Computed values

Formula; Symmetry; System; Method; Remark; Formation energy E_f [eV]
Ca8Sr3Ba3; P-1, no. 2; V(Sr)^0 center (next to 4 Ba, 6 Ca and 2 Sr), 28-atom supercell, elemental reference states; LDA; doubtful: it includes the strain energy of another functional's geometry; 1.5
VTi3Ge4Si4; C2, no. 5; H(i)^0 center, 36-atom supercell, elemental reference states; r2SCAN+SOC; doubtful: it includes the strain energy of another functional's geometry; 0.6
Cr8Co; I4/mmm; neutral C interstitial, 27-atom cell, Co-rich; MACE-MPA-0 (machine-learned potential); -; 0.4
BaSrGeO4; P21/m; neutral Ba interstitial, 28-atom cell, from the pure elements; r2SCAN; -; 1.0
ordered Ag3Ga0.5Al0.5; P4/mmm, no. 123; O(i)^0 center, 32-atom supercell, elemental reference states; PBEsol; doubtful; -1.2
GaFe4Ti3; P4/mmm, no. 123; V(Fe)^0 center (8-fold site), 32-atom supercell, elemental reference states; MACE-MPA-0 (machine-learned potential); doubtful: a label or description may not fit the structure that was computed; 1.0
HfY2MgO6; R3, no. 146; V(Y)^0 center (site 2 of 2), 40-atom supercell, elemental reference states; MACE-MPA-0 (machine-learned potential); -; 12.1
Cu2RuTi3; P4/mmm, no. 123; V(Ti)^0 center (next to 4 Cu and 4 Ru), 24-atom supercell, elemental reference states; HSE06; doubtful: it includes the strain energy of another functional's geometry; 2.5
RhCu2Al4; Cmmm; neutral Cu-on-Rh antisite, 42-atom cell, from the pure elements; vdW-DF; doubtful: it includes the strain energy of another functional's geometry; 2.0
InZnMg3; C2/m, no. 12; V(Mg)^0 center (next to 3 In, 7 Mg and 3 Zn), 30-atom supercell, elemental reference states; r2SCAN; -; 0.7
Hf2TiNbSi8; C222; neutral Si vacancy (next to 2 Hf, 9 Si and 3 Ti), 36-atom cell, from the pure elements; PET-OMat-S (machine-learned potential); doubtful; 1.6
GaNi14Cr; P4/mmm, no. 123; V(Ni)^0 center (site 3 of 5), 32-atom supercell, elemental reference states; PBEsol; -; 1.9